At the r2SCAN level, Ta3Fe4Ga in R-3m shows a per-atom electron population of the occupied Ga(4p) states of 2.7 and a normalized first moment of the occupied Ga 4p projected density of states about EF of -3.67 eV. According to r2SCAN+rVV10, Sr2Au2SbAs in P-6m2 has a per-atom electron population of the occupied As(4s) states of 1.8, a normalized first moment of the occupied As 4s projected density of states about EF of -11.52 eV, a per-atom electron population of the occupied As(4p) states of 4.4 and a normalized first moment of the occupied As 4p projected density of states about EF of -3.28 eV. At the r2SCAN+U level, TlFe3(SO4)2(OH)6 in R-3m shows a per-atom electron population of the occupied Tl(6s) states of 1.9, a DOS-weighted average of E − E_VBM over occupied Tl 6s states of -2.00 eV, a per-atom electron population of the occupied Tl(6p) states of 0.5, a DOS-weighted average of E − E_VBM over occupied Tl 6p states of -3.94 eV, a per-atom electron population of the occupied Fe(3d) states of 5.6 and a DOS-weighted average of E − E_VBM over occupied Fe 3d states of -6.31 eV. According to r2SCAN, NiZnGa4 in I4/mcm has a per-atom electron population of the occupied Ni(3d) states of 8.9, a normalized first moment of the occupied Ni 3d projected density of states about EF of -2.33 eV, a per-atom electron population of the occupied Zn(3d) states of 9.9, a normalized first moment of the occupied Zn 3d projected density of states about EF of -7.82 eV, a per-atom electron population of the occupied Ga(4s) states of 1.2 and a normalized first moment of the occupied Ga 4s projected density of states about EF of -6.15 eV. At the r2SCAN level, Li3Pa2PuSe6 in C2/m shows a per-atom electron population of the occupied Pa(6d) states of 2.5, a per-atom electron population of the occupied Pa(5f) states of 1.8, a DOS-weighted average of E − E_VBM over occupied Pa 5f states of -1.08 eV, a per-atom electron population of the occupied Pu(6d) states of 2.0, a per-atom electron population of the occupied Pu(5f) states of 5.5 and a DOS-weighted average of E − E_VBM over occupied Pu 5f states of -0.76 eV. At the r2SCAN+rVV10 level, CsAgMnTe3 in P21/m shows a per-atom electron population of the occupied Cs(5p) states of 6.0, a normalized first moment of the occupied Cs 5p projected density of states about EF of -9.12 eV, a per-atom electron population of the occupied Ag(4d) states of 9.9, a normalized first moment of the occupied Ag 4d projected density of states about EF of -4.36 eV, a per-atom electron population of the occupied Mn(3d) states of 5.5 and a normalized first moment of the occupied Mn 3d projected density of states about EF of -3.52 eV. According to r2SCAN, Zn(H2PO2)2·H2O in P21/c has a per-atom electron population of the occupied O(2p) states of 5.1 and a DOS-weighted average of E − E_VBM over occupied O 2p states of -2.81 eV. According to r2SCAN+U, Cr2SnV3(PO4)6 in P1 has a per-atom electron population of the occupied V(3d) states of 3.0, a normalized first moment of the occupied V 3d projected density of states about EF of -2.92 eV, a per-atom electron population of the occupied P(3p) states of 1.0, a normalized first moment of the occupied P 3p projected density of states about EF of -7.40 eV, a per-atom electron population of the occupied O(2p) states of 5.0 and a normalized first moment of the occupied O 2p projected density of states about EF of -5.19 eV. According to r2SCAN, BaIn2Sn9 in R-3m has a per-atom electron population of the occupied Ba(5p) states of 6.0, a normalized first moment of the occupied Ba 5p projected density of states about EF of -14.60 eV, a per-atom electron population of the occupied In(5s) states of 1.7, a normalized first moment of the occupied In 5s projected density of states about EF of -4.24 eV, a per-atom electron population of the occupied In(5p) states of 1.3 and a normalized first moment of the occupied In 5p projected density of states about EF of -3.28 eV. At the r2SCAN+rVV10 level, TlBiIn2I6 in R3 shows a per-atom electron population of the occupied In(5s) states of 2.0, a DOS-weighted average of E − E_VBM over occupied In 5s states of -2.73 eV, a per-atom electron population of the occupied In(5p) states of 0.9, a per-atom electron population of the occupied I(5p) states of 5.2 and a DOS-weighted average of E − E_VBM over occupied I 5p states of -2.03 eV. According to r2SCAN+U, strontium cobalt vanadate (SrCo2V2O8) in I41cd has a per-atom electron population of the occupied Co(3d) states of 7.1, a DOS-weighted average of E − E_VBM over occupied Co 3d states of -2.55 eV, a per-atom electron population of the occupied V(3d) states of 2.9, a DOS-weighted average of E − E_VBM over occupied V 3d states of -3.88 eV, a per-atom electron population of the occupied O(2p) states of 5.0 and a DOS-weighted average of E − E_VBM over occupied O 2p states of -3.09 eV. At the r2SCAN level, V2NiRh9 in P4/mmm shows a per-atom electron population of the occupied V(3d) states of 3.7, a normalized first moment of the occupied V 3d projected density of states about EF of -2.39 eV, a per-atom electron population of the occupied Ni(3d) states of 8.7, a normalized first moment of the occupied Ni 3d projected density of states about EF of -1.83 eV, a per-atom electron population of the occupied Rh(4d) states of 8.2 and a normalized first moment of the occupied Rh 4d projected density of states about EF of -3.10 eV. At the r2SCAN level, V6GaSn in Pm-3 shows a per-atom electron population of the occupied Sn(5s) states of 1.3, a normalized first moment of the occupied Sn 5s projected density of states about EF of -8.72 eV, a per-atom electron population of the occupied Sn(5p) states of 3.3 and a normalized first moment of the occupied Sn 5p projected density of states about EF of -3.50 eV. At the r2SCAN level, MoPd2Au in R3m shows a per-atom electron population of the occupied Mo(4d) states of 5.1, a normalized first moment of the occupied Mo 4d projected density of states about EF of -2.75 eV, a per-atom electron population of the occupied Pd(4d) states of 9.2, a normalized first moment of the occupied Pd 4d projected density of states about EF of -3.13 eV, a per-atom electron population of the occupied Au(5d) states of 9.7 and a normalized first moment of the occupied Au 5d projected density of states about EF of -4.37 eV. According to r2SCAN, Mg5AgIn in P4/mmm has a per-atom electron population of the occupied Ag(4d) states of 9.9, a normalized first moment of the occupied Ag 4d projected density of states about EF of -5.64 eV, a per-atom electron population of the occupied In(5s) states of 1.7, a normalized first moment of the occupied In 5s projected density of states about EF of -5.56 eV, a per-atom electron population of the occupied In(5p) states of 3.6 and a normalized first moment of the occupied In 5p projected density of states about EF of -2.53 eV. According to r2SCAN+rVV10, C4H4Br2N2 in P-1 has a per-atom electron population of the occupied Br(4p) states of 5.0 and a DOS-weighted average of E − E_VBM over occupied Br 4p states of -3.09 eV. According to r2SCAN, Zr2PdZn in I4/mmm has a per-atom electron population of the occupied Zr(4d) states of 3.2, a normalized first moment of the occupied Zr 4d projected density of states about EF of -1.81 eV, a per-atom electron population of the occupied Pd(4d) states of 9.2, a normalized first moment of the occupied Pd 4d projected density of states about EF of -3.58 eV, a per-atom electron population of the occupied Zn(3d) states of 9.9 and a normalized first moment of the occupied Zn 3d projected density of states about EF of -7.22 eV. According to r2SCAN+rVV10, TlCuZrTeS2 in Cmcm has a per-atom electron population of the occupied Tl(6s) states of 1.9, a normalized first moment of the occupied Tl 6s projected density of states about EF of -5.68 eV, a per-atom electron population of the occupied Tl(6p) states of 0.9, a per-atom electron population of the occupied Cu(3d) states of 9.7, a normalized first moment of the occupied Cu 3d projected density of states about EF of -3.31 eV and a per-atom electron population of the occupied Zr(4d) states of 2.7. At the r2SCAN+rVV10 level, C17H19Co in P21 shows a per-atom electron population of the occupied Co(3d) states of 7.7, a DOS-weighted average of E − E_VBM over occupied Co 3d states of -0.97 eV, a per-atom electron population of the occupied C(2p) states of 3.1, a DOS-weighted average of E − E_VBM over occupied C 2p states of -5.88 eV, a per-atom electron population of the occupied H(1s) states of 0.7 and a DOS-weighted average of E − E_VBM over occupied H 1s states of -6.22 eV. According to r2SCAN, Pd3Cu2Sn in Cmmm has a per-atom electron population of the occupied Sn(5p) states of 2.7 and a normalized first moment of the occupied Sn 5p projected density of states about EF of -4.45 eV. At the r2SCAN level, La2SnF8 in C2/m shows a per-atom electron population of the occupied La(5d) states of 0.9, a DOS-weighted average of E − E_VBM over occupied La 5d states of -4.30 eV, a per-atom electron population of the occupied La(4f) states of 0.2, a DOS-weighted average of E − E_VBM over occupied La 4f states of -3.54 eV, a per-atom electron population of the occupied Sn(5s) states of 1.9 and a DOS-weighted average of E − E_VBM over occupied Sn 5s states of -2.97 eV. According to r2SCAN+U+rVV10, KTlFeBr5 in C2/c has a per-atom electron population of the occupied K(3p) states of 6.0, a DOS-weighted average of E − E_VBM over occupied K 3p states of -12.33 eV, a per-atom electron population of the occupied Tl(6s) states of 2.0, a DOS-weighted average of E − E_VBM over occupied Tl 6s states of -3.44 eV, a per-atom electron population of the occupied Tl(6p) states of 0.8 and a per-atom electron population of the occupied Fe(3d) states of 5.9. According to r2SCAN, Sr2Ag3Zn4Sn in P-4m2 has a per-atom electron population of the occupied Sn(5p) states of 3.9 and a normalized first moment of the occupied Sn 5p projected density of states about EF of -2.68 eV. At the r2SCAN+rVV10 level, RbNa2GaP2 in Ibam shows a per-atom electron population of the occupied Rb(4p) states of 6.0, a DOS-weighted average of E − E_VBM over occupied Rb 4p states of -12.32 eV, a per-atom electron population of the occupied Ga(4s) states of 1.0, a DOS-weighted average of E − E_VBM over occupied Ga 4s states of -6.78 eV, a per-atom electron population of the occupied Ga(4p) states of 2.0 and a per-atom electron population of the occupied P(3p) states of 4.3. At the r2SCAN+rVV10 level, K2InI3 in Immm shows a per-atom electron population of the occupied K(3p) states of 6.0, a DOS-weighted average of E − E_VBM over occupied K 3p states of -13.60 eV, a per-atom electron population of the occupied In(5s) states of 2.0, a DOS-weighted average of E − E_VBM over occupied In 5s states of -2.82 eV, a per-atom electron population of the occupied In(5p) states of 1.0 and a per-atom electron population of the occupied I(5p) states of 5.6. At the r2SCAN level, TiV2Ga3 in Cmmm shows a per-atom electron population of the occupied Ga(4p) states of 2.4 and a normalized first moment of the occupied Ga 4p projected density of states about EF of -3.74 eV. According to r2SCAN+U, CuMnTe4O10 in P42/nbc has a per-atom electron population of the occupied Te(5p) states of 1.9, a DOS-weighted average of E − E_VBM over occupied Te 5p states of -4.72 eV, a per-atom electron population of the occupied O(2p) states of 5.0 and a DOS-weighted average of E − E_VBM over occupied O 2p states of -3.39 eV. At the r2SCAN+rVV10 level, Cs2Cu2HfTe4 in C222 shows a per-atom electron population of the occupied Cs(5p) states of 6.0, a DOS-weighted average of E − E_VBM over occupied Cs 5p states of -8.87 eV, a per-atom electron population of the occupied Cu(3d) states of 9.8, a DOS-weighted average of E − E_VBM over occupied Cu 3d states of -1.94 eV, a per-atom electron population of the occupied Hf(5d) states of 3.0 and a per-atom electron population of the occupied Te(5s) states of 1.8. According to r2SCAN+rVV10, Bi6AtO12 in R-3 has a per-atom electron population of the occupied Bi(6s) states of 1.7, a DOS-weighted average of E − E_VBM over occupied Bi 6s states of -8.28 eV, a per-atom electron population of the occupied Bi(6p) states of 1.3, a DOS-weighted average of E − E_VBM over occupied Bi 6p states of -3.84 eV, a per-atom electron population of the occupied At(6p) states of 1.8 and a DOS-weighted average of E − E_VBM over occupied At 6p states of -5.96 eV. At the r2SCAN level, Nb2MoSb in Ama2 shows a per-atom electron population of the occupied Nb(4d) states of 4.4, a normalized first moment of the occupied Nb 4d projected density of states about EF of -2.47 eV, a per-atom electron population of the occupied Mo(4d) states of 5.4, a normalized first moment of the occupied Mo 4d projected density of states about EF of -2.43 eV, a per-atom electron population of the occupied Sb(5s) states of 1.3 and a normalized first moment of the occupied Sb 5s projected density of states about EF of -11.12 eV. According to r2SCAN, AcNiZn in P-6m2 has a per-atom electron population of the occupied Zn(3d) states of 9.9 and a normalized first moment of the occupied Zn 3d projected density of states about EF of -7.43 eV. According to r2SCAN+U, Na4Ni5(PO4)2(P2O7)2 in P21/c has a per-atom electron population of the occupied Ni(3d) states of 8.2, a DOS-weighted average of E − E_VBM over occupied Ni 3d states of -2.53 eV, a per-atom electron population of the occupied P(3p) states of 1.1, a DOS-weighted average of E − E_VBM over occupied P 3p states of -5.64 eV, a per-atom electron population of the occupied O(2p) states of 5.1 and a DOS-weighted average of E − E_VBM over occupied O 2p states of -3.41 eV.